We ran ωB97X-D3(BJ) on the gas-phase conversion of B(CH₃)(OH)₂ to B(OH)₃ via protonolysis by H₂O with release of CH₄ and found that its r_B–O (new bond in product 1) is 1.37 Å, its Mayer bond order of the new B-O bond in the first product is 1.41, its Hirshfeld charge of B in the first product is 0.31 e, its interatomic distance R(H-C) of the newly created bond in the second product is 1.10 Å and its H–C Mayer bond order in the second product (new bond) is 1.00.
We ran ωB97X-D3(BJ) on the reactant complex of the gas-phase ligand exchange Cu(hfac)(vtms) + BH3 → CuH(vtms) + BH2OC(CF3)(CHC(CF3)(O)) (singlet; hfac: hexafluoroacetylacetonate, vtms: vinyltrimethylsilane, SiC5H12) and found that its r(B–O) for the bond made in the reaction is 3.03 Å and its Mayer bond order for the boron–oxygen bond established in the course of the reaction is 0.00.
When the first transition state in the aqueous cleavage of the B-O bond of B(OH)2-OSi(OH)3 (a cluster model of borosilicate glass) by HF (no further explicit waters, etchant at 1 mol/L, associative path; at this point: B-F forms and H transfer) is calculated with B3LYP-D4/C-PCM, the B–O distance to the leaving group is 1.453 Å, the imaginary frequency magnitude is 321 cm^-1, the forming B–F bond distance is 1.675 Å and the ∠(incoming group···central atom–leaving group) is 102 degrees.
When the first transition state in the aqueous cleavage of the B-O bond of B(OH)F-OSi(OH)3 (a cluster model of borosilicate glass) by HF with H3PO4 (3 further explicit waters, etchant at 1 mol/L, its parts already together, associative path; at this point: B-F forms and H transfer) is calculated with B3LYP-D4/C-PCM, the B–O distance to the leaving group is 1.359 Å, the imaginary frequency magnitude is 243 cm^-1, the forming B–F bond distance is 2.086 Å and the ∠(incoming group···central atom–leaving group) is 99 degrees.